DFT results

r²SCAN run on MnHf29N40 [C2/m, #12], neutral vacancy on the N sublattice finished: vacancy-induced change in total magnetic moment = 1 μ_B
r2SCAN+rVV10 run on NaLa2FeO6 [P21/c, #14], neutral vacancy on the O sublattice finished: vacancy-induced change in total magnetic moment = 1.79 μ_B
r²SCAN run on Er2RhSi3 [P63/mmc, #194], neutral vacancy on the Er sublattice (remark: 4f moments left out) finished: vacancy-induced change in total magnetic moment = 0.00 μ_B
r²SCAN run on ScAl4N5 [R3m], neutral N vacancy finished: vacancy-induced change in total magnetic moment = 1 μ_B
r²SCAN run on Rb3La2AuS4 [R-3m], neutral S vacancy finished: vacancy-induced change in total magnetic moment = 0.00 μ_B
r²SCAN run on CsNbTeO6 [Imma], neutral O vacancy finished: vacancy-induced change in total magnetic moment = 0.00 μ_B
r2SCAN+rVV10 run on In3SbS2 [Pmn21, #31], neutral vacancy on the S sublattice finished: vacancy-induced change in total magnetic moment = 0.00 μ_B
r²SCAN run on Ti17Ru31Ge16 [I-43m, #217], neutral vacancy on the Ti sublattice finished: vacancy-induced change in total magnetic moment = 1.78 μ_B
r²SCAN run on Ta2CoRu [Fm-3m], neutral Co vacancy finished: vacancy-induced change in total magnetic moment = -7.92 μ_B
r²SCAN run on Tm4RhIn [F-43m, #216], neutral vacancy on the In sublattice (remark: 4f moments left out) finished: vacancy-induced change in total magnetic moment = 0.00 μ_B
r²SCAN run on RaHfN2 [Pna21], neutral N vacancy (remark: unsure) finished: vacancy-induced change in total magnetic moment = 0.00 μ_B
r²SCAN run on KCuSe2 [P4/mbm, #127], neutral vacancy on the Cu sublattice finished: vacancy-induced change in total magnetic moment = 0.00 μ_B
r²SCAN run on Li2MgHf2N4 [P3m1, #156], neutral vacancy on the N sublattice finished: vacancy-induced change in total magnetic moment = 0.00 μ_B
r²SCAN run on HfAl4C4 [P-3m1], neutral C vacancy finished: vacancy-induced change in total magnetic moment = 0.00 μ_B
r2SCAN+rVV10 run on CsCuWTe4 [I-4, #82], neutral vacancy on the Cu sublattice finished: vacancy-induced change in total magnetic moment = 0.00 μ_B
r2SCAN+rVV10 run on RhAsSe [P21], neutral As vacancy finished: vacancy-induced change in total magnetic moment = 1 μ_B
r2SCAN+rVV10 run on AgIn2GaTe3Se2 [P1, #1], neutral vacancy on the Ag sublattice finished: vacancy-induced change in total magnetic moment = 0.68 μ_B
r²SCAN run on CaPtGa4 [Cmcm, #63], neutral vacancy on the Ca sublattice finished: vacancy-induced change in total magnetic moment = 0.00 μ_B
r²SCAN run on Li17Zr9N17 [Cm], neutral N vacancy finished: vacancy-induced change in total magnetic moment = 1 μ_B
r²SCAN run on GaRh2O6 [P42/mnm], neutral O vacancy finished: vacancy-induced change in total magnetic moment = 0.47 μ_B
r2SCAN+rVV10 run on CdIn3As3Te [R3m, #160], neutral vacancy on the Cd sublattice finished: vacancy-induced change in total magnetic moment = 0.00 μ_B
r2SCAN+rVV10 run on CuIn2VSe4 [C2, #5], neutral vacancy on the Cu sublattice finished: vacancy-induced change in total magnetic moment = 0.00 μ_B
r2SCAN+rVV10 run on GeTa2Te4 [P21/c, #14], neutral vacancy on the Ge sublattice finished: vacancy-induced change in total magnetic moment = 0.00 μ_B
r²SCAN run on NiThN2 [P4/mmm, #123], neutral vacancy on the N sublattice finished: vacancy-induced change in total magnetic moment = 0.00 μ_B